Computed values

Q: What does HSE06 give for iron(III) metaphosphate (space group No. 9)?
A: The ε<sub>inf</sub> is 2.82, the index of refraction is 1.68, the Δn is 0.019, the R (below E<sub>g</sub>) is 0.064 and the electronic polarizability is 14.4 Å³ per formula unit.

Q: What does r2SCAN and r2SCAN+rVV10 give for chalcopyrite MgSnAs2 (space group I-42d)?
A: The ε<sub>inf</sub> is 9.65, the vibrational part of the static dielectric constant is 2.35, the index of refraction is 3.11, the Δn is 0.122, the R (below E<sub>g</sub>) is 0.263 and the electronic polarizability is 19.4 Å³ per formula unit.

Q: What does r2SCAN give for WPdSrO<sub>6</sub> (space group No. 149) (at T = 600 K)?
A: The phonon thermal conductivity is 2.4 W m⁻¹ K⁻¹, the monoisotopic lattice thermal conductivity is 2.4 W m⁻¹ K⁻¹, the lattice thermal conductivity at a grain size of 100 nm is 2.0 W m⁻¹ K⁻¹, the thermal diffusivity of the lattice is 0.87 mm²/s, the ρc_v is 2.73 MJ/(m³ K) and the heat-capacity-weighted anharmonic linewidth-to-frequency ratio in percent is 3.4.

Q: What does r2SCAN give for K<sub>2</sub>(HCO<sub>3</sub>)F·H<sub>2</sub>O (space group No. 11)?
A: The root-mean-square displacement of carbon atoms along a at 298 K is 0.134 angstrom, the C rms displacement from equilibrium along b, ⟨u_b²⟩^(1/2), at 298 K is 0.162 angstrom, the rms thermal displacement of C atoms parallel to c at 298 K is 0.138 angstrom, the root-mean-square displacement of oxygen atoms along a at 298 K is 0.145 angstrom, the O rms displacement from equilibrium along b, ⟨u_b²⟩^(1/2), at 298 K is 0.222 angstrom and the rms thermal displacement of O atoms parallel to c at 298 K is 0.150 angstrom.